TaVSi2As2 (P4mm)
functional: r2SCAN+SOC
density of states within about 0.2 eV of the Fermi level: 0.227 states/eV per atom

Hf3ZrCN3 (I4mm), on the lattice of Hf3TiCN3
functional: r2SCAN
density of states within about 0.2 eV of the Fermi level: 0.244 states/eV per atom

cubic Ni6Zn2N (Fm-3m)
functional: HSE06
density of states within about 0.2 eV of the Fermi level: 0.496 states/eV per atom

rhombohedral VO (R-3m)
functional: HSE06
density of states within about 0.2 eV of the Fermi level: 0.506 states/eV per atom
mean Fermi velocity: 6.210 10⁵ m/s

trigonal Sb2Al2N3P (P3m1)
functional: HSE06
density of states within about 0.2 eV of the Fermi level: 0.297 states/eV per atom

NbW2C2N (Amm2)
functional: vdW-DF-cx
density of states within about 0.2 eV of the Fermi level: 0.140 states/eV per atom

Mo7Rh (P4/mmm)
functional: mBEEF
density of states within about 0.2 eV of the Fermi level: 1.025 states/eV per atom

tetragonal LaTi2Ir2 (I4/mmm)
functional: vdW-DF2
density of states within about 0.2 eV of the Fermi level: 1.036 states/eV per atom

hexagonal HfAg2 (P6/mmm)
functional: LDA
density of states within about 0.2 eV of the Fermi level: 0.574 states/eV per atom
mean Fermi velocity: 5.491 10⁵ m/s

tetragonal SrMgScPt2 (I-4m2)
functional: HSE06
density of states within about 0.2 eV of the Fermi level: 0.382 states/eV per atom
shear modulus (Hill average): 28.66 GPa
Young's modulus (Hill average): 76.66 GPa
elastic constant C11: 106.1 GPa
elastic constant C12: 54.90 GPa
elastic constant C13: 65.20 GPa

orthorhombic TaV2Si6 (C222)
functional: r2SCAN
density of states within about 0.2 eV of the Fermi level: 0.450 states/eV per atom

Zn2Si (Fm-3m), +1% biaxial strain in the (001) plane
functional: HSE06
density of states within about 0.2 eV of the Fermi level: 0.168 states/eV per atom
mean Fermi velocity: 10.39 10⁵ m/s
energy relative to the unstrained cell: 1.478 meV/atom
mean in-plane stress, positive in tension: 1.157 GPa

tetragonal MgCd2Sn (P4/mmm), lattice fixed to that of MgAg2Sn
functional: HSE06
density of states within about 0.2 eV of the Fermi level: 0.284 states/eV per atom
mean Fermi velocity: 13.39 10⁵ m/s

hexagonal BaPtZn (P63/mmc), -1% [11-20] uniaxial strain
functional: r2SCAN+D3(BJ)
density of states within about 0.2 eV of the Fermi level: 0.427 states/eV per atom
energy relative to the unstrained cell: 0.378 meV/atom
uniaxial stress, positive in tension: -0.454 GPa

hexagonal TaSi (P-6m2)
functional: LDA
density of states within about 0.2 eV of the Fermi level: 0.397 states/eV per atom
mean Fermi velocity: 6.644 10⁵ m/s
Drude plasma energy (mean over directions): 5.929 eV
Drude plasma energy (in the basal plane): 6.225 eV
Drude plasma energy (along c): 5.287 eV
resistivity times mean free path, ρλ (mean over directions): 11.23 10⁻¹⁶ Ω m²

MgYZn2Hg (I-4m2)
functional: r2SCAN-L
density of states within about 0.2 eV of the Fermi level: 0.567 states/eV per atom